Calculated properties

Al2YLuO6 (Pm) was studied in PBE, where its avg. NN distance at the Al site (7 neighbors) equals 2.343 Å.